At the r2SCAN level, ZnAu3Sc2 (P-3m1) shows a density of states N(E) averaged over approximately EF ± 0.2 eV of 0.548 states/eV per atom, a Drude plasma energy ħω_p averaged over directions of 5.613 eV, an unscreened plasma energy in the basal plane of 5.510 eV, a free-carrier plasma energy in the c direction of 5.813 eV, a ρ × λ (directional average) of 10.26 10⁻¹⁶ Ω m² and a basal-plane ρλ of 10.49 10⁻¹⁶ Ω m². According to HSE12s, Pd2TiHf3 (P4mm) (-2.4% biaxial strain in the (001) plane) has a density of states N(E) averaged over approximately EF ± 0.2 eV of 0.626 states/eV per atom and an average of the two in-plane principal stresses (tension taken as positive) of -3.992 GPa. According to rSCAN, TiBe5 (P6/mmm) (on the lattice of Be5Hf) has a density of states N(E) averaged over approximately EF ± 0.2 eV of 0.319 states/eV per atom. According to PBEsol+SOC, Ni2HfSi2 (I4/mmm) (at 10 GPa) has a density of states N(E) averaged over approximately EF ± 0.2 eV of 0.522 states/eV per atom.